DFT results

tetragonal Ba3PbS4 (No. 123) by r²SCAN => calculated E_g 1.89 eV